First-principles data

Compound, Space group, System, Functional, Remark, Result
CuGaS2, P3m1, +2% biaxial strain in the (10-10) plane, r²SCAN, "doubtful: the average over energy may be far from the value at the Fermi level itself, and can even change the other way", DOS within ~0.2 eV of EF 0.110 states/eV per atom
Al3As2In2P3, R3m, -, RPBE, -, volume per atom 24.9 Å^3/atom
Au3Pd3Sn2, Pmm2, -1.6% biaxial strain in the (001) plane, LDA, -, DOS within ~0.2 eV of EF 0.418 states/eV per atom
beta-quartz O2Si, -, -, PET-OMat-S (machine-learned potential), -, minimum optical phonon frequency ω_min at the Γ point (imaginary modes negative) -27.77 cm-1
GeSi7, Pmm2, -, LDA, -, theoretical Eg (direct) 0.617 eV
Cl2NbS2, C2/m, -1.6% uniaxial strain along [100], PBE+D3(BJ), -, energy relative to the unstrained structure 1.499 meV atom⁻¹; stress along the uniaxial loading direction (positive for tension) -1.106 GPa
VS2, Imma, -, HSE06, -, magnetization M 0.33 μB/atom
Bi2Te3, -, 2D form, PBEsol, -, enthalpy of formation -0.19 eV per atom
CoO2Zn, P3m1, -0.75% biaxial strain in the (0001) plane, PET-OMat-S (machine-learned potential), not the ground state, energy relative to the unstrained structure 0.956 meV atom⁻¹; average in-plane stress (σxx + σyy)/2 (tensile > 0) -1.611 GPa
HgZnS2, P3m1, -, LDA, -, enthalpy of formation -0.57 eV per atom
KNaMgF4, I4mm, -1.2% biaxial strain in the (001) plane, PBEsol, -, volume per atom 13.5 Å^3/atom
TaNb2B2, P4/mbm, +4.5% biaxial strain in the (001) plane, WC, -, DOS within ~0.2 eV of EF 0.351 states/eV per atom